Formula  Case  Theory  Remark  ¹⁷O C_Q [MHz]
a-InGaZnO4 at a low density of 4.75 g/cm³  O atom (bonded to 1 Ga and 2 Zn; 2.85 Å from the defect) at an O vacancy holding one H (charge -1; as H on metal; the missing O was bonded to 1 In, 1 Ga and 1 Zn; nearest metals Zn at 1.6 Å, Ga at 2.0 Å, In at 2.5 Å, Ga at 3.2 Å and Zn at 3.7 Å)  LAK on r²SCAN geometries  such values missed their lab check; a learned potential made the glass; metals trap two of the electrons, and in HSE06 such forms are almost never as stable as charge +1  3.89